compound & space group & case & functional & remark & result \\
\hline
NiRhW & Amm2, #38 & m/n superlattice, m = 1, n = 1 & r2SCAN & - & calculated band gap 0.00 eV \\
KRbCu$_{2}$C$_{4}$ (potassium rubidium copper carbide) & P4/mmm & (2+2) SL & r2SCAN & doubtful & mean electron effective mass 0.61 electron masses \\
TaTiW2 & Pmma & 2 + 2 superlattice & PET-MAD-S 1.6 (machine-learned potential) & - & bulk modulus 193 GPa \\
MnNb$_{5}$ & Cmmm, #65 & - & MS2 & - & density of states within about 0.4 eV of the Fermi level 0.986 states/eV per atom \\